Simulation summary

ωB97M-V/SMD//B3LYP-D4 predicts that the intermediate in the aqueous oxidation of the Si-P bond of SiH2(OH)-PH2 (a cluster model of phosphorus-doped silicon) by H2O2 with NH3 (3 further explicit waters, etchant at 1 mol/L, its parts already together, multistep oxidation; at this point: adduct) has a WBI(Si–P_leaving) of 0.88, an intrinsic atomic orbital partial charge on the central silicon atom of 1.00 e and a net atomic charge of the leaving P from IAO population analysis of -0.23 e.